DFT results

Within HSE06-D3//r2SCAN+rVV10, tricarbonyl(2,3-dimethylbutadiene)ruthenium adsorbed on Si(100)-(2×1), with one OH and one H on each dimer, and every OH on the same side of the row (non-dissociative adsorption, θ = 0.85 nm⁻²) (remark: not checked against measurements) is found to have an adsorption energy (negative if bound) of -0.73 eV.
HCl adsorbate on clean α-quartz SiO2(0001), siloxane-terminated (non-dissociative adsorption, θ = 0.70 nm⁻²) was studied in ωB97M-V//r2SCAN+rVV10 (remark: not checked against measurements), where its adsorption energy (negative if bound) equals -0.21 eV.
Within rev-vdW-DF2//r2SCAN+rVV10, Sn(NMe2)4 adsorbed on bare β-Ga2O3(010) (coverage 0.73 per nm², intact) (remark: not checked against measurements; partly dissociated, with a bond stretched by over 18%; the surface is metastable, as it has a lower form) is found to have an adsorption energy (negative if bound) of -4.17 eV.
Within RPBE-D3//r2SCAN+rVV10, WF6 on the bare GaAs(110) surface (non-dissociative adsorption, θ = 0.74 nm⁻²) (remark: the same calculation in r2SCAN+rVV10 missed its lab check) is found to have an adsorption energy (negative if bound) of -0.22 eV.
clean monoclinic ZrO2(-111) substrate after CF4 adsorption (non-dissociative adsorption, θ = 0.75 nm⁻²) was studied in rev-vdW-DF2//r2SCAN+rVV10 (remark: not checked against measurements), where its adsorption energy (negative if bound) equals -0.26 eV.
CH3 adsorbed on the N/Ti-terminated TiN(100) surface was studied in RPBE//rev-vdW-DF2 (remark: the same calculation in rev-vdW-DF2 missed its lab check), where its adsorption energy (negative if bound) equals -1.46 eV and its formation energy (against CH4(g) and H2(g)) equals 0.91 eV.
Within r2SCAN+rVV10, Si2H6 on the bare NiAl(110) surface (non-dissociative adsorption, θ = 1.08 nm⁻²) (remark: this method missed its lab check; partly dissociated, with a bond stretched by over 18%) is found to have an adsorption energy (negative if bound) of -2.30 eV.
Within optB88-vdW//rev-vdW-DF2, a SiH3Cl surface species on the mixed Ni–Si termination of NiSi(111) with cyclopentadienyl (Cp) preadsorbed at an areal density of 1.9 nm⁻² (in-plane cell area 1.54 nm²) (remark: the same calculation in rev-vdW-DF2 missed its lab check on clean surfaces; an adsorbed state may be short-lived) is found to have an adsorption energy (negative if bound) of -0.50 eV.
Within rev-vdW-DF2//r2SCAN+rVV10, Cl2 on chlorinated r-TiO2(110) with terminal and bridging Cl densities of 2.6 and 2.6 nm⁻² (non-dissociative adsorption, θ = 0.87 nm⁻²) (remark: not checked against measurements; depends on the slab's thickness) is found to have an adsorption energy (negative if bound) of -0.74 eV.
Within r2SCAN+rVV10//rev-vdW-DF2, N2H4 adsorbed on (0001)-oriented ruthenium after prior adsorption of 1.9 C₅H₅ groups per nm² (in-plane cell area 1.59 nm²) (remark: the same calculation in rev-vdW-DF2 missed its lab check on clean surfaces) is found to have an adsorption energy (negative if bound) of -1.46 eV.
SiMe3(NMe2) adsorbed on fluorinated monoclinic HfO2(-111), with 18.3 F per nm² (non-dissociative adsorption, θ = 0.76 nm⁻²) was studied in r2SCAN+rVV10 (remark: not checked against measurements; the surface is metastable, as it has a lower form; a bond of the surface opens), where its adsorption energy (negative if bound) equals -1.09 eV.
the BCl3 adsorption complex on Si0.5Ge0.5(100)-(2x1) at an hydrogen coverage of one atom per dimer atom (non-dissociative adsorption, θ = 0.82 nm⁻²) was studied in r2SCAN+rVV10 (remark: not checked against measurements; one random arrangement of the alloy), where its adsorption energy (negative if bound) equals -0.29 eV.
tricarbonyl(2,3-dimethylbutadiene)ruthenium adsorbed on β-Si3N4(0001) with 6.0 NH2 and 6.0 NH per nm² (coverage 0.67 per nm², intact) was studied in rev-vdW-DF2//r2SCAN+rVV10 (remark: not checked against measurements), where its adsorption energy (negative if bound) equals -0.50 eV.
Within HSE06-D3//r2SCAN+rVV10, Ir(acac)3 adsorbed on hydroxylated α-Al2O3(0001), with 15.3 bridging OH per nm² (coverage 0.73 per nm², intact) (remark: not checked against measurements) is found to have an adsorption energy (negative if bound) of -1.06 eV.
Within rev-vdW-DF2//r2SCAN+rVV10, CoCp(CO)2 adsorbed on 4H-SiC(0001), with one OH on each top Si atom (coverage 1.02 per nm², intact) (remark: not checked against measurements; an idealized termination) is found to have an adsorption energy (negative if bound) of -0.48 eV.
Within r2SCAN+rVV10, TiCl4 adsorbed on amorphous InGaZnO4 with 6.9 OH per nm² (coverage 0.86 per nm², intact) (remark: not checked against measurements; one small patch, and a learned potential made the glass; the surface is metastable, as it has a lower form; a bond of the surface opens) is found to have an adsorption energy (negative if bound) of -2.35 eV.
Within HSE06-D3//r2SCAN+rVV10, atomic O adsorbed on GaN(0001), with three F for every four top Ga atoms (0.95/nm² coverage) (remark: not checked against measurements; the slab has an unscreened polarization field; a bond of the surface opens) is found to have an adsorption energy (negative if bound) of -2.55 eV and an adsorption energy (against half a free O2 molecule) of 0.16 eV.
H2O on the Si-terminated (110) surface of Mo5Si3 was studied in rev-vdW-DF2 (remark: this method missed its lab check), where its adsorption energy (negative if bound) equals -0.46 eV.
Within r2SCAN+rVV10, H2O2 on an otherwise clean Co(0001) surface (non-dissociative adsorption, θ = 1.19 nm⁻²) (remark: this method missed its lab check; at best metastable, as a reacted form is lower in r2SCAN+rVV10) is found to have an adsorption energy (negative if bound) of -0.67 eV.
SiI3OC(CH3)(CHC(CH3)(O)) adsorbed on Co/Si-terminated CoSi(100) was studied in rev-vdW-DF2 (remark: this method missed its lab check; a lower, chelated state may have been missed), where its adsorption energy (negative if bound) equals -2.78 eV and its formation energy (against CH4(g), H2O(g), SiH4(g), HI(g) and H2(g)) equals 0.13 eV.
Within r2SCAN+rVV10, BCl3 on an otherwise clean Mo(110) surface (non-dissociative adsorption, θ = 0.89 nm⁻²) (remark: this method missed its lab check; at best metastable, as a reacted form is lower in r2SCAN+rVV10) is found to have an adsorption energy (negative if bound) of -2.37 eV.
SiH4 on the bare MgO(100) surface (non-dissociative adsorption, θ = 0.71 nm⁻²) was studied in RPA@PBEsol//r2SCAN+rVV10 (remark: not checked against measurements), where its adsorption energy (negative if bound) equals -0.16 eV.
HfCp(NMe2)3 adsorbed on bare Cu(111) (non-dissociative adsorption, θ = 0.67 nm⁻²) was studied in vdW-DF2 (remark: the same calculation in r2SCAN+rVV10 missed its lab check), where its adsorption energy (negative if bound) equals -0.66 eV.
Within rev-vdW-DF2, SiH3F on Si-terminated tetragonal WSi2(112) (remark: this method missed its lab check) is found to have an adsorption energy (negative if bound) of -0.28 eV and a formation energy (against HF(g), SiH4(g) and H2(g)) of -1.38 eV.
atomic Cl adsorbed on Si-terminated Mo3Si(110) precovered with 3.0 C6H6 per nm² (2.03 nm² cell) was studied in rev-vdW-DF2 (remark: this method missed its lab check on clean surfaces), where its adsorption energy (negative if bound) equals -3.51 eV.
Within optB88-vdW//rev-vdW-DF2, AlH2F(ads) on Rh(111) (remark: the same calculation in rev-vdW-DF2 missed its lab check; a bond is so stretched that an adsorbate may be little more than its pieces) is found to have an adsorption energy (negative if bound) of -3.43 eV and a formation energy (against Al(s), HF(g) and H2(g)) of -4.10 eV.
AlCl3 adsorbed on clean tetragonal W2N(001) (β-Mo2N type) (non-dissociative adsorption, θ = 0.68 nm⁻²) was studied in rev-vdW-DF2 (remark: the same calculation in r2SCAN+rVV10 missed its lab check; counts from the monomer, though the vapour can be largely dimers; the surface is metastable, as it has a lower form; at best metastable, as a reacted form is lower in r2SCAN+rVV10), where its adsorption energy (negative if bound) equals -3.39 eV.
O2 adsorbed on Si/Ti-terminated Ti5Si3(0001) was studied in optB88-vdW//rev-vdW-DF2 (remark: the same calculation in rev-vdW-DF2 missed its lab check; the program warned about an electronic state; some starts fell apart, so it may be short-lived), where its adsorption energy (negative if bound) equals -2.51 eV and its formation energy (against H2O(g) and H2(g)) equals 2.26 eV.